DFT results

crystal & symmetry & system & method & longest Cu bond length in the first coordination shell [angstrom] & lattice strain Δd/d_0 of the (010) planes [%] \\
\hline
HfTi₂Cu₄Si₄ & Imm2 & (010)-plane biaxial strain: +1% & r2SCAN meta-GGA & 2.457 & -0.860 \\